Calculated properties

Within CCSD(T)//ωB97X-D3(BJ), the gas-phase dissociation BMe(OiPr) → B(OiPr) + CH3 (remark: not checked against measurements) is found to have an energy required to break the bond at T = 0 K of 2.28 eV.
Within r2SCAN-D4//ωB97X-D3(BJ), the vapor-phase elimination of atomic H from H3PO3 to give PO(OH)2 (parent molecule: phosphonic acid) (remark: not checked against measurements) is found to have an energy required to break the bond at T = 0 K of 3.70 eV.
the gas-phase dissociation Si(NEtMe)(OMe)2 → Si(NEtMe)(OMe) + OCH3 was studied in r2SCAN-D4//ωB97X-D3(BJ) (remark: not checked against measurements), where its energy required to break the bond at T = 0 K equals 2.81 eV.
the gas-phase dissociation TeMe(NHMe) → TeMe + NHMe was studied in PBE0-D3(BJ)//ωB97X-D3(BJ) (remark: not checked against measurements), where its energy required to break the bond at T = 0 K equals 1.87 eV.
Within CCSD(T)//ωB97X-D3(BJ), the gas-phase dissociation HNEt2 → NEt2 + H (parent molecule: diethylamine) (remark: not checked against measurements) is found to have an energy required to break the bond at T = 0 K of 3.97 eV.
the gas-phase dissociation SiF3(NEtMe) → SiF2(NEtMe) + F was studied in r2SCAN-D4//ωB97X-D3(BJ) (remark: not checked against measurements), where its energy required to break the bond at T = 0 K equals 6.80 eV.
Within B2GP-PLYP-D3(BJ)//ωB97X-D3(BJ), the gas-phase dissociation CF3CF=CH2 → CF3CCH2 + F (parent molecule: 2,3,3,3-tetrafluoropropene) (remark: not checked against measurements) is found to have an energy required to break the bond at T = 0 K of 5.22 eV.
the gas-phase dissociation SbBr2(NH2) → SbBr2 + NH2 was studied in PBE0-D3(BJ)//ωB97X-D3(BJ) (remark: not checked against measurements), where its energy required to break the bond at T = 0 K equals 2.70 eV.
Within B2GP-PLYP-D3(BJ)//ωB97X-D3(BJ), the gas-phase dissociation Si(NMe2)3 → Si(NMe2)2 + NMe2 (remark: not checked against measurements) is found to have an energy required to break the bond at T = 0 K of 2.03 eV.
the gas-phase dissociation HfOBr → HfO + Br was studied in r2SCAN-D4//ωB97X-D3(BJ) (remark: not checked against measurements), where its energy required to break the bond at T = 0 K equals 4.12 eV.
the vapor-phase elimination of atomic Br from SFBr to give SF was studied in B2GP-PLYP-D3(BJ)//ωB97X-D3(BJ) (remark: not checked against measurements), where its energy required to break the bond at T = 0 K equals 2.19 eV.
Within PBE0-D3(BJ)//ωB97X-D3(BJ), the gas-phase dissociation ZnEt(nPr) → Zn(nPr) + C2H5 (remark: not checked against measurements) is found to have an energy required to break the bond at T = 0 K of 2.67 eV.
the gas-phase dissociation SiCl2Br → SiClBr + Cl was studied in ωB97M-V//ωB97X-D3(BJ) (remark: not checked against measurements), where its energy required to break the bond at T = 0 K equals 2.73 eV.
Within PBE0-D3(BJ)//ωB97X-D3(BJ), the gas-phase dissociation NiPr → iPr + N (parent molecule: isopropylnitrene) (remark: not checked against measurements) is found to have an energy required to break the bond at T = 0 K of 3.18 eV.
Within CCSD(T)//ωB97X-D3(BJ), the vapor-phase elimination of atomic O from SeOBr2 to give SeBr2 (remark: not checked against measurements) is found to have an energy required to break the bond at T = 0 K of 3.54 eV.
the gas-phase dissociation RhMe(CO)2 → Rh(CO)2 + CH3 was studied in B2GP-PLYP-D3(BJ)//ωB97X-D3(BJ) (remark: not checked against measurements), where its energy required to break the bond at T = 0 K equals 2.28 eV.
the gas-phase dissociation SeH(SiMe3) → Se(SiMe3) + H was studied in PBE0-D3(BJ)//ωB97X-D3(BJ) (remark: not checked against measurements), where its energy required to break the bond at T = 0 K equals 3.20 eV.
Within PBE0-D3(BJ)//ωB97X-D3(BJ), the gas-phase dissociation CH3C≡CH → CH2C≡CH + H (parent molecule: propyne) (remark: not checked against measurements) is found to have an energy required to break the bond at T = 0 K of 3.67 eV.
Within PBE0-D3(BJ)//ωB97X-D3(BJ), the vapor-phase elimination of atomic Cl from VO2Cl to give VO2 (remark: not checked against measurements) is found to have an energy required to break the bond at T = 0 K of 4.17 eV.
the gas-phase dissociation CoO(OH)2 → CoO(OH) + OH was studied in ωB97M-V//ωB97X-D3(BJ) (remark: not checked against measurements; unsure, as CCSD(T) disagrees; the double hybrid and the other functionals disagree), where its energy required to break the bond at T = 0 K equals 2.06 eV.
Within ωB97M-V//ωB97X-D3(BJ), the gas-phase dissociation Ta(vinyl)F4 → TaF4 + C2H3 (remark: not checked against measurements) is found to have an energy required to break the bond at T = 0 K of 3.38 eV.
the gas-phase dissociation GaCl2(NMe3) → GaCl(NMe3) + Cl was studied in r2SCAN-D4//ωB97X-D3(BJ) (remark: not checked against measurements), where its energy required to break the bond at T = 0 K equals 2.87 eV.
Within r2SCAN-D4//ωB97X-D3(BJ), the removal of NH2 from gaseous S(NH2)2 to leave H2NS (remark: not checked against measurements) is found to have an energy required to break the bond at T = 0 K of 2.33 eV.
the gas-phase dissociation HfOCl2 → HfOCl + Cl was studied in CCSD(T)//ωB97X-D3(BJ) (remark: not checked against measurements), where its energy required to break the bond at T = 0 K equals 4.95 eV.